Calculated properties

Na2CaFe2O5 (space group P-1, triclinic) by r²SCAN+U => ΔH_f -2.04 eV/atom
Cs2Sc3F11 (space group Pmmm, orthorhombic) by r2SCAN => mean atomic volume 18.8 Å3/atom
BeGa2Te4 (space group I-4, tetragonal) by r2SCAN => net magnetic moment μ 0.00 μB/atom
Co2P4O13 (space group P21/m) by r²SCAN+U => density 3.33 g/cm^3, energy above the convex hull of competing phases 133 meV atom⁻¹
CaB2O4 (space group C2, monoclinic) by r2SCAN => density 3.32 g/cm^3, cohesive energy (E_coh) 6.58 eV/atom [experimental value: CaB2O4 (calciborite, Pccn): density = 2.885 g/cm³ (X-ray density)]
LiPd2F5 (space group Cc, monoclinic) by r2SCAN => theoretical E_g^dir 1.84 eV
HfMoO4(SeO3) (space group P1, triclinic) by r²SCAN+D4 => net magnetic moment μ 0.00 μB/atom
ZrCu2P2 (space group P-3m1, trigonal) by r²SCAN+rVV10 => theoretical band gap 0.00 eV
KAcF4 (space group Pmn21) by r2SCAN => net magnetic moment μ 0.00 μB/atom
PbLuO2F (space group Pnma, orthorhombic) by HSE06 => theoretical E_g^dir 3.90 eV
CsLi2BP2 (space group I4/mmm, tetragonal) by r²SCAN+rVV10 => mean atomic volume 22.0 Å3/atom
Li8AlAs (space group R-3m, rhombohedral) by PBE => density 1.62 g/cm^3, cohesive energy (E_coh) 2.22 eV/atom, density of states at the Fermi energy 0.31 per eV per atom
CsLiHgS2 (space group Cmme, orthorhombic) by r²SCAN+rVV10 => ΔH_f -1.04 eV/atom
Fe2AuF3 (space group Fmm2) by r²SCAN+U => net magnetic moment μ 0.00 μB/atom
Cs2Ag3TlP2 (space group R3m, rhombohedral) by r²SCAN+rVV10 => theoretical band gap 1.21 eV
TaVW4C3 (space group Cm) by r2SCAN => mean atomic volume 12.4 Å3/atom